DFT results

1. Sn3SSe5, two-dimensional (2D) nanosheet, both in-plane lattice constants changed by +2%: r2SCAN average nearest-neighbor distance ⟨d_NN⟩ 2.690 Å, geometric thickness (center to center of the outermost atoms) 3.138 Å, smallest first-neighbour distance of tin 2.608 Å, maximum first-shell bond length around tin 2.755 Å
2. PdAu2Al2Sb (space group P-4m2, no. 115), in the unit cell of PdAu2In2Sb: LDA average nearest-neighbor distance ⟨d_NN⟩ 2.757 Å, mean Al-site bond distance (CN = 4) 2.762 Å
3. zinc-blende BP (space group F-43m), +1.5% uniaxial strain along [111]: r2SCAN minimum optical phonon frequency ω_min at the Γ point (imaginary modes negative) 794.9 cm^-1
4. CrMoN2 (space group R-3m, no. 166): PET-OMat-S (machine-learned potential) (remark: not the ground state) heat of formation -0.32 eV atom⁻¹
5. Nb2C (space group P-3m1, no. 164), +1% (0001) biaxial strain: MACE-MPA-0 (machine-learned potential) (remark: without LO-TO splitting) highest phonon wavenumber at q = 0 (without LO–TO splitting) 535 cm^-1
6. CdHgZn3Te5 (space group Cm, no. 8), uniaxial strain ε = +2% along [001]: HSE06@PBE calculated E_g (direct) 1.385 eV
7. NbCr2Ta3C6 (space group P3, no. 143): PBE density ρ 9.958 g/cm^3, average nearest-neighbor distance ⟨d_NN⟩ 2.037 Å, a-axis length 5.193 Å, c-axis length 5.795 Å, mean Nb-site bond distance (CN = 6) 2.183 Å
8. Ga4P2AsSb (space group P-42m): r2SCAN hole effective mass (harmonic mean over directions) 0.139 m0
9. La3FeAl2O9 (space group Cmmm, no. 65), +3% (001) biaxial strain: MACE-MPA-0 (machine-learned potential) energy difference ΔE with respect to the unstrained lattice 19.57 meV atom⁻¹, mean biaxial stress (tension positive) 8.683 GPa
10. ordered Hg0.5Zn0.5S (space group P3m1, no. 156), +0.8% (0001) biaxial strain: PET-OMAD-S+D3(BJ) (machine-learned potential) energy difference ΔE with respect to the unstrained lattice 0.886 meV atom⁻¹, mean biaxial stress (tension positive) 0.826 GPa
11. GaTe, two-dimensional (2D) nanosheet, both in-plane lattice constants changed by +2%: HSE06@PBE calculated E_g (direct) 2.043 eV
12. CaNaO2 (space group P4/mmm): revPBE electronic density of states near the Fermi level (within about 0.2 eV) 1.618 states/eV per atom, Fermi velocity averaged over the Fermi surface 0.988 10⁵ m/s
13. PbSi2CGe2 (space group P3m1): PET-OMAD-S (machine-learned potential) heat of formation 0.26 eV atom⁻¹
14. Sm2NiSi4 (space group Cmcm, no. 63): PBE heat of formation -0.51 eV atom⁻¹
15. AlYSc2O6 (space group R32, no. 155): r2SCAN density ρ 4.181 g/cm^3, average nearest-neighbor distance ⟨d_NN⟩ 1.942 Å, a-axis length 5.416 Å, c-axis length 14.15 Å, mean Al-site bond distance (CN = 3) 1.773 Å
16. InAlPAs (space group Pmm2), at 1 GPa: WC mean atomic volume 23.9 Å^3/atom